* Cs$_3$RbNa$_2$Sb$_2$ (space group P3m1, trigonal): SG4 theoretical smallest direct gap 0.466 eV